Simulation summary

When ZrHfN₂O (I4mm) is calculated with PBEsol (remark: doubtful: it relaxed to a cell whose proportions differ from the given one's by over 8%), the Zr₂N₂O–Hf₂N₂O mixing energy (I4/mmm endmembers as reference) is 1.168 meV atom⁻¹.
We ran HSE06 on ordered Hf₀.₅Zr₁.₅N₂O (Amm2) and found that its Zr₂N₂O–Hf₂N₂O mixing energy (I4/mmm endmembers as reference) is 1.195 meV atom⁻¹.